Compound & Case & Method & Remark & ¹⁷O quadrupolar coupling constant C_Q [MHz] & Electric field gradient asymmetry parameter \\
\hline
amorphous InGaZnO4 (cooled at 3 K/ps) & O atom (bonded to 3 In at 2.06 to 2.09 Å), defect-free, quenched sample 2 & DFT (r2SCAN) & such values missed their lab check; a learned potential made the glass & 4.45 & 0.23 \\